| Compound | Symmetry | Functional | Span between the two doping limits [eV] |
|---|---|---|---|
| Rb2CuTaTe4 | Fddd | derived from HSE06, and from the study of doping limits (r2SCAN+rVV10, against HSE06's band edges) | 1.97 |
| Sn2Al2MgCaN6 | Cm | derived from HSE06, and from the study of doping limits (r2SCAN, against HSE06's band edges) | 0.71 |
| ZnAgLiSiO4 | Pc | derived from HSE06, and from the study of doping limits (r2SCAN, against HSE06's band edges) | 1.03 |
| AlZn6AgTe2S6 | Pmn2_1 | derived from HSE06, and from the study of doping limits (r2SCAN, against HSE06's band edges) | 0.93 |
| MgSiSe3 | Cmc2_1 | derived from HSE06, and from the study of doping limits (r2SCAN+rVV10, against HSE06's band edges) | 1.97 |
| Mg3Zn5Pt4O16 | Cm | derived from HSE06, and from the study of doping limits (r2SCAN, against HSE06's band edges) | 0.76 |
| RhGeTe | Pbca | derived from HSE06, and from the study of doping limits (r2SCAN, against HSE06's band edges) | 1.49 |
| Al2GaCuS5 | C2 | derived from HSE06, and from the study of doping limits (r2SCAN, against HSE06's band edges) | 1.09 |
| Si16BC14N | I-42m | derived from HSE06, and from the study of doping limits (r2SCAN, against HSE06's band edges) | -0.64 |
| InZnY3CaSe8 | Pmn2_1 | derived from HSE06, and from the study of doping limits (r2SCAN+rVV10, against HSE06's band edges) | 0.61 |
| ScCa2SbN4 | P2/c | derived from HSE06, and from the study of doping limits (r2SCAN+rVV10, against HSE06's band edges) | 0.45 |
| InSmSrSeS3 | Pnma | derived from HSE06, and from the study of doping limits (r2SCAN+rVV10, against HSE06's band edges) | 0.55 |
| CaNaGeTeSe2 | C2/m | derived from HSE06, and from the study of doping limits (r2SCAN+rVV10, against HSE06's band edges) | 0.33 |
| Al4MgSiAs6 | P-42_1m | derived from HSE06, and from the study of doping limits (r2SCAN, against HSE06's band edges) | 0.63 |
| Zn6PdO8 | Fm-3m | derived from HSE06, and from the study of doping limits (r2SCAN, against HSE06's band edges) | 0.81 |
| Al35Si2P35 | P3m1 | derived from HSE06, and from the study of doping limits (r2SCAN, against HSE06's band edges) | 0.68 |
| BeHgS2 | I-42d | derived from HSE06, and from the study of doping limits (r2SCAN, against HSE06's band edges) | 1.94 |
| MgCdPtO4 | Cc | derived from HSE06, and from the study of doping limits (r2SCAN, against HSE06's band edges) | 0.86 |
| AlGaMgTe2Se2 | C2 | derived from HSE06, and from the study of doping limits (r2SCAN+rVV10, against HSE06's band edges) | 0.85 |
| ZnCdGe2As4 | I-4 | derived from HSE06, and from the study of doping limits (r2SCAN, against HSE06's band edges) | 1.06 |
| Al4HgMg9Se16 | C2 | derived from HSE06, and from the study of doping limits (r2SCAN, against HSE06's band edges) | 1.27 |
| Al3LiNaSbTe4 | Imm2 | derived from HSE06, and from the study of doping limits (r2SCAN+rVV10, against HSE06's band edges) | 1.10 |
| Zn2SiSe4 | I-4 | derived from HSE06, and from the study of doping limits (r2SCAN+rVV10, against HSE06's band edges) | 1.72 |
| Ca4PrTb3Al4Te16 | P-1 | derived from HSE06, and from the study of doping limits (r2SCAN+rVV10, against HSE06's band edges) | 0.52 |